Calculated properties

compound; space group; system; method; remark; result
Cu₃CoNi₂P₃; Amm2; (010) plane strained biaxially by -0.5%; PET-MAD-S 1.6 (machine-learned potential); -; cell volume per atom 11 Å3/atom
BiIn₃PAs₃; Amm2; -; DFT-PBE; -; cell volume per atom 31 Å3/atom
ordered BiTe₀.₅Se₀.₅; P3m1; -; DFT (r2SCAN); doubtful: it includes the strain energy of another functional's geometry; enthalpy of formation -0.3 eV/atom
AgSnTeSe; R3m; -; DFT-PBE; doubtful; density of states within about 0.2 eV of the Fermi energy 0.295 states/eV per atom
SrHfBi₂Sb₄; P4/mmm; at 1 GPa; r2SCAN+rVV10; -; calculated VBM–CBM gap 0.0 eV
B2 MgSc; Pm-3m; -; PET-MAD-S 1.6 (machine-learned potential); -; cell volume per atom 23 Å3/atom
CsLiS; P63/mmc; -; DFT-PBEsol; -; εs 10
CaCd2S3; Cmmm; -; DFT-PBEsol; -; density of states within about 0.2 eV of the Fermi energy 0.185 states/eV per atom